Simulation summary

Compound & Space group & System & Functional & Surface energy [J/m2] \\
\hline
Pd$_2$YGe & Pnma & (101) surface & r²SCAN & 1.32 \\
BiO$_2$ & C2/c & (001) surface & r²SCAN+rVV10 & 1.01 \\
TiSeCl & P2$_1$/m & (10-2) surface & r²SCAN+rVV10 & 0.25 \\
Heusler SnTiPd$_2$ & Fm-3m & (110) surface & r²SCAN & 1.35 \\
Hf$_6$AlN$_3$ & P2$_1$/m & (100) surface & r²SCAN & 1.81 \\
Pd$_5$La$_3$Si & Imma & (010) surface & r²SCAN & 1.19 \\
Pd$_4$Hf$_3$As$_4$ & Pm & (100) surface & r²SCAN & 1.21 \\
ZnCa & Cmcm & (150) surface & r²SCAN & 0.66 \\
Mg$_{16}$SbS$_{15}$ & Fmm2 & (010) surface & r²SCAN & 0.60 \\
jadeite (AlNaSi$_2$O$_6$) & C2/c & (110) surface & r²SCAN+rVV10 & 1.10 \\
FeHf$_3$Si$_3$ & C2/m & (100) surface & r²SCAN & 2.22 \\
LaSb$_3$S$_6$ & P2$_1$/m & (10-1) surface & r²SCAN & 0.14 \\